[Boltzmann equation in r²SCAN+U] Rb₂Fe₂TiMo₆O₂₄ (P-1, No. 2): mean phonon Γ/ω at 300 K (r2SCAN+U BTE) = 8.51 %